orthorhombic silicon diselenide, (001) in-plane biaxial strain of -1.5%; rev-vdW-DF2; lowest Γ-point phonon frequency excluding acoustic modes (imaginary reported as negative): 60.38 cm^-1
ordered Ga₀.₇₅Al₀.₂₅N (space group Pm); GFN1-xTB (tight binding); volume per atom: 12.8 Å³ per atom
K₂CaH₂Cl₂ (space group P4/mmm); PBE+D3(BJ) (remark: without LO-TO splitting); ω_max(Γ): 1208 cm^-1
Ge4SSe2Te (space group Pm), +1.5% uniaxial strain along [100]; r²SCAN+rVV10; volume per atom: 24.5 Å³ per atom
Ta₄Nb₃C₇ (space group R3m), (0001) in-plane biaxial strain of -1%; PET-OMat-S (machine-learned potential); volume per atom: 11.2 Å³ per atom
Co₃Cu₂ (space group C2/m); AM05; net magnetic moment μ: 0.94 Bohr magnetons per atom
B₂CS (space group P3m1); LDA (remark: doubtful: it relaxed to a cell whose proportions differ from the given one's by over 8%); C13: 63.65 GPa; C33: 207.0 GPa; C44: 152.2 GPa; Poisson's ratio from the Hill-averaged bulk and shear moduli: 0.121; longitudinal acoustic velocity (polycrystalline average): 11.46 km s⁻¹; polycrystalline shear wave velocity: 7.528 km s⁻¹
In₂GeSiO₇ (space group Cm); PBEsol; electron effective mass: 0.29 mₑ
ordered Ga₀.₆₂₅Al₀.₃₇₅N (space group P3m1), uniaxial strain ∥ [11̄00]: +0.5%; PBEsol; volume per atom: 11.1 Å³ per atom
germanium monoxide (space group P4/nmm), at 0.5 GPa; LDA (remark: without LO-TO splitting); ω_max(Γ): 522 cm^-1
WSSe, two-dimensional (2D) nanosheet, -1% in-plane biaxial strain; PBE; lowest Γ-point phonon frequency excluding acoustic modes (imaginary reported as negative): 189.9 cm^-1
NbMo3 (space group P-1); PBE (remark: doubtful: it includes the strain energy of another functional's geometry); relative energy vs. P2/m ordering: -7.152 meV atom⁻¹